Simulation summary

| formula | symmetry | system | method | remark | result | expt. |
|---|---|---|---|---|---|---|
| KNaPH | P3m1 | - | GGA-PBEsol | - | volume 22.3 Å³ per atom | - |
| Fe₄CoAl₂ | R-3m | point defect Pb_Al, 1 in 8 | r²SCAN | - | density of states within about 0.4 eV of the Fermi level 0.640 states/eV per atom; spin polarisation near the Fermi level -37.17 %; net spin moment of the cell 40.8 μB; largest spin moment on one atom 2.595 μB | - |
| Mg₁₂PtIn₃ | P4/mmm | neutral point defect Inᵢ, 32-atom cell | r²SCAN | - | density of states within about 0.4 eV of the Fermi level 0.371 states/eV per atom | - |
| LuCd | - | slab cut parallel to the (110) plane, about 13 Å thick, with Hg for the outermost Cd | HISS+SOC | - | computed band gap 0.00 eV | - |
| Co₃Cu | P3m1 | point defect Zn_Cu (site 3 of 3), 16.7% Zn | GGA-PBEsol | - | density of states within about 0.4 eV of the Fermi level 0.923 states/eV per atom; spin polarisation near the Fermi level -54.31 %; net spin moment of the cell 28.05 μB; largest spin moment on one atom 1.609 μB | - |
| Li₂AuSn₂ | Fddd | point defect Ag_Au, 1 in 6 | PET-OMat-S (machine-learned potential) | - | substitution energy 0.70 eV | - |
| Mg₂NiBr₆ | C2/m | point defect S_Br (next to 2 Mg and 1 Ni), 1 in 18 | r²SCAN | - | net spin moment of the cell 5 μB; largest spin moment on one atom 1.548 μB | - |
| Co2NiCu | P3m1 | - | GGA-PBEsol | - | bulk modulus 216 GPa | - |
| Mg₂Hf₂Ti(110) slab | I4/mmm | 6.4 Å film | HSE | doubtful: it includes the strain energy of another functional's geometry | surface energy 1.54 J/m² | - |
| Y₄CTe₂ | C2/m | - | r²SCAN | doubtful: the average over energy may be far from the value at the Fermi level itself, and can even change the other way | density of states within about 0.2 eV of the Fermi level 0.522 states/eV per atom | - |
| Sr₂ZnPBi(010) slab | P2₁/m | 6.7 Å film | HSE | - | computed band gap 1.16 eV | - |
| ScHfIrCu | F-43m | point defect Ti_Hf, 1 in 8 | GGA-PBEsol | - | density of states within about 0.4 eV of the Fermi level 0.672 states/eV per atom | - |
| Ca₄ZnAl | P4/mmm | neutral point defect Al_Zn, 24-atom cell, from the pure elements | PET-MAD-S 1.6 (machine-learned potential) | - | defect formation energy 0.05 eV | - |
| RuCu₃Zn₄ | P4/mmm | - | GGA-PBEsol | - | density of states within about 0.4 eV of the Fermi level 0.378 states/eV per atom | - |
| BaPtGe | P213 | (001) surface, 10.1 Å film | r²SCAN | - | density of states within about 0.2 eV of the Fermi level 0.501 states/eV per atom | - |
| rutile SnO2 | P42/mnm | Li substituting for Sn, 1 in 8 | HSE | doubtful | computed widest gap near the Fermi level 1.363 eV; net spin moment of the cell 3 μB; largest spin moment on one atom 0.422 μB | undoped SnO2 (rutile, P42/mnm): band gap = 3.7 eV (0 K) |
| Al₃B₂P₄As(010) slab | Cm | 3.6 Å film | GGA-PBEsol | - | ionization potential 5.58 eV | - |
| NiAuSn₄(001) slab | P2₁/c | 6.6 Å film | r²SCAN | - | surface energy 0.40 J/m² | - |
| Zr₂S₃ | C2/m | - | r2SCAN+SOC | doubtful: it includes the strain energy of another functional's geometry | energy of formation -1.90 eV per atom | - |
| TiTa₂NbC₄(110) slab | P4mm | 8.8 Å film | HSEsol | doubtful: it includes the strain energy of another functional's geometry | surface energy 1.84 J/m² | - |
| MgPd₄Sn₂(0001) slab | R-3m | 14.5 Å film | HSE | doubtful: it includes the strain energy of another functional's geometry | surface energy 0.62 J/m² | - |
| Mn5Si3-type Y₅Si₃ | - | point defect Sb_Si, 1 in 12 | LDA | - | density of states within about 0.4 eV of the Fermi level 0.698 states/eV per atom | - |
| Fe2CoPt | I-4m2 | (100) surface, 3.6 Å film | HISS | - | computed band gap 0.00 eV | - |
| V₂Se₃ | - | neutral point defect v_Se (site 1 of 3) in a sheet, 30-atom cell | r2SCAN+SOC | - | work function 5.19 eV | - |